polar orthorhombic (Pca21) ZrO2 with Lu on 6.25% of the cation sites and compensating vacancies on 1.56% of the O sites, (111)-oriented film at +2% epitaxial strain, biaxial, one Zr30Lu2O63 special quasirandom structure, uniform switching through the t-phase / LDA (remark: the same calculation in r2SCAN+rVV10 missed its lab check; the tetragonal structure is distorted; real films switch at far lower fields) / homogeneous-switching coercive field from the path's steepest slope, forward 6.1 MV/cm / intrinsic switching field from the maximum slope of the energy path, backward 5.8 MV/cm
polar orthorhombic (Pca21) HfO2 with Be on 3.12% of the cation sites and compensating vacancies on 1.56% of the O sites, (111) epitaxial film, biaxial strain of +2%, alloy modelled by one Hf31BeO63 SQS, spatially uniform switching by oxygen transit through the metal planes, via Pbcm / PBEsol (remark: the same calculation in r2SCAN+rVV10 missed its lab check; real films switch at far lower fields) / homogeneous-switching coercive field from the path's steepest slope, forward 19.7 MV/cm / intrinsic switching field from the maximum slope of the energy path, backward 18.4 MV/cm
polar orthorhombic (Pca21) Hf0.5Zr0.5O2 with Zn on 3.12% of the cation sites and compensating vacancies on 1.56% of the O sites, (001) film at 0% biaxial strain, one quasi-random Zr16Hf15ZnO63 cell, uniform polarization reversal with oxygen crossing the cation planes, through Pbcm / r²SCAN+rVV10 (remark: this method missed its lab check; real films switch at far lower fields) / homogeneous-switching coercive field from the path's steepest slope, forward 15.6 MV/cm / intrinsic switching field from the maximum slope of the energy path, backward 15.6 MV/cm
wurtzite GaN co-doped with Mg (6.25% of cation sites) and Mo (2.08% of cation sites), zero stress, single Ga44Mg3MoN48 SQS, homogeneous polarization switching via the nonpolar h-BN-like phase / PBEsol (remark: the same calculation in r2SCAN+rVV10 missed its lab check; real films switch at far lower fields) / homogeneous-switching coercive field from the path's steepest slope, forward 34.3 MV/cm / intrinsic switching field from the maximum slope of the energy path, backward 35.4 MV/cm